Calculated properties

Cd3Cs2S4 in Ibam; r2SCAN; formation energy per atom: -1.00 eV per atom
CdBeSeS in Cc; r2SCAN+rVV10; formation energy per atom: -0.89 eV per atom
P2TaTi in R-3m; r2SCAN; magnetic moment: 0.00 Bohr magnetons per atom
C8KO6Ta3Ti9 in P31m; r2SCAN; calculated energy gap: 0.00 eV
Co3GaSc2 in P-3m1, (10-12) surface plane; RPBE (remark: on (10−12), next to Co and Sc, at a higher saddle than the lowest, with the bond at 1.81 Å); RPBE transition-state energy for N2 dissociation: -0.60 eV
ZnGaPS in R3m; r2SCAN+rVV10; calculated energy gap: 2.23 eV
BaIr3O6 in Cmcm; r2SCAN; D_calc: 8.81 g/cm3; E_hull (compound itself excluded from the hull): 110 meV atom⁻¹; cohesive energy: 5.28 eV per atom; DOS at the Fermi level: 0.34 per eV per atom
ordered HgTe0.25Se0.25S0.5 in I-42m; r2SCAN+rVV10; magnetic moment: 0.00 Bohr magnetons per atom